{"formula": "tetragonal ZrNbN", "sg": "P4/nmm", "case": "(101)-oriented surface, 9.1 Å slab", "xc": "HSE12s", "remark": "doubtful: it includes the strain energy of another functional's geometry", "surface energy [J/m2]": 2.75}
{"formula": "Y2CI2", "sg": "P-3m1", "case": "neutral Y vacancy, 45-atom cell", "xc": "HSE06+D3(BJ)", "remark": "doubtful: differences from other cells or methods may come from unequal k-meshes, smearings or other settings", "largest spin moment on one atom [μB]": 0.603}
{"formula": "Ti6Ir7Al16", "sg": "Fm-3m", "xc": "HSE06 hybrid DFT", "energy of formation [eV/atom]": -0.89}
{"formula": "Ta5Ti3C8", "sg": "C2/m", "case": "neutral C vacancy (site 3 of 3), 32-atom cell, from the pure elements", "xc": "vdW-DF3-opt1", "remark": "doubtful: it includes the strain energy of another functional's geometry", "defect formation energy [eV]": 0.83}
{"formula": "rhombohedral Ca₄PdAu₂Ag", "sg": "R3̄m", "xc": "GGA-PBEsol", "bulk modulus [GPa]": 54}
{"formula": "tetragonal La₂Rh₃GaSi₄", "sg": "P4̄m2", "case": "neutral Rh monovacancy (5-fold site), 30-atom cell, μi = μi(pure element)", "xc": "r2SCAN meta-GGA", "defect formation energy [eV]": 2.42}
{"formula": "hexagonal Hf₂Co₁₂Si₇", "sg": "P6̄", "case": "neutral Co monovacancy (9-fold site), supercell of 42 atoms", "xc": "r2SCAN+rVV10", "remark": "doubtful: the moment doesn't fit the electron count, so bands are partly filled on this k-mesh", "net spin moment of the cell [μB]": 10.36, "largest spin moment on one atom [μB]": 1.359}
{"formula": "tetragonal SrPdSb", "sg": "I4₁md", "case": "(100)-oriented surface, 11.2 Å slab", "xc": "r2SCAN meta-GGA", "mean distance to the nearest neighbour [Å]": 2.831, "distance between the film's outermost nuclei [Å]": 9.557, "shortest distance between two atoms [Å]": 2.566}
{"formula": "Al2Te3", "sg": "Cc", "xc": "DFT-LDA", "calculated band gap [eV]": 1.41, "experimental value": "Al2Te3 (phase not stated): band gap 2.5 eV"}
{"formula": "monoclinic La₃Pd₄Zn₄", "sg": "C2/m", "xc": "r2SCAN meta-GGA", "density of states within about 0.4 eV of the Fermi level [states/eV per atom]": 0.520}
{"formula": "TcF2Cl2", "sg": "Cmmm", "xc": "r2SCAN meta-GGA", "density of states within about 0.4 eV of the Fermi level [states/eV per atom]": 0.839}
{"formula": "tetragonal SrAu₂Ag₂", "sg": "I4/mmm", "xc": "optB88-vdW", "density of states within about 0.2 eV of the Fermi level [states/eV per atom]": 0.367}
{"formula": "MgCN2", "sg": "R-3m", "case": "Na substituting for Mg, 1 in 16", "xc": "rev-vdW-DF2", "remark": "doubtful", "net spin moment of the cell [μB]": 0.498, "largest spin moment on one atom [μB]": 0.016}
{"formula": "tetragonal Pd₂In₃", "sg": "P4/mbm", "case": "(100)-oriented surface, 10.9 Å slab", "xc": "HSE06 hybrid DFT", "work function [eV]": 4.44}
{"formula": "Zr5TiN6", "sg": "P-3m1", "case": "Sn substituting for Ti, 1 in 4", "xc": "HISS", "density of states within about 0.4 eV of the Fermi level [states/eV per atom]": 0.281}
{"formula": "ScHfCoZn", "sg": "P4mm", "xc": "r2SCAN meta-GGA", "lattice constant a [Å]": 3.229, "lattice constant c [Å]": 6.536, "density [g/cm³]": 8.474, "mean distance to the nearest neighbour [Å]": 2.767, "shortest distance between two atoms [Å]": 2.697}